First-principles data

orthorhombic bismuth indate (space group Pna2_1) | r2SCAN, harmonic | root-mean-square displacement of In along one axis at 298 K by r2SCAN: 0.0717 Å
HgAs2 (space group P63/mmc) | r²SCAN | density: 6.91 g/cm³ | energy above competing phases: 9 meV/atom | cohesive energy: 2.05 eV/atom
triclinic Ge2SeS (space group P-1) | phonons at Γ and the response to a field (r2SCAN+rVV10) | static permittivity, as AMSET was given it: 18.6 | polar phonon's effective energy: 30 meV
HgCd4Te5 (space group I-4) | r2SCANh | volume: 35.1 Å³ per atom
cubic CsW2O6 (space group Fd-3m) | r2SCAN+DMFT at 600 K | resistivity's change with a tenth of the assumed scattering rate: 34 % | paramagnet's electronic thermal conductivity at 600 K by DMFT: 1.5 W/(m K)
cubic V6AlGe (space group Pm-3), (211)-oriented surface | r²SCAN | work function: 4.04 eV
LiY4Mg3 (space group R-3m) | G₀W₀@r2SCAN | lifetime of electrons at 2 eV by G0W0: 3.2 fs | inelastic mean free path of electrons at 2 eV by G0W0: 1.1 nm | inelastic mean free path of electrons at 5 eV by G0W0: 0.3 nm | lifetime of holes at 2 eV by G0W0: 1.7 fs | inelastic mean free path of holes at 2 eV by G0W0: 0.7 nm
rhombohedral ZrGeO3 (space group R-3), temperature: 300 | Boltzmann equation in the hybrid HSE06+D3 | mean lattice thermal conductivity at 300 K by the Boltzmann equation in HSE06: 5.93 W/(m K) | lattice thermal conductivity in its worst direction at 300 K by the Boltzmann equation in HSE06: 2.10 W/(m K) | ratio of the best direction's lattice thermal conductivity to the worst's at 300 K by the Boltzmann equation in HSE06: 3.74 | mean width of the phonons, as a share of their frequency, at 300 K by the Boltzmann equation in HSE06: 3.70 % | share of the lattice thermal conductivity that is tunnelling between modes at 300 K by the Boltzmann equation in HSE06: 5.72 %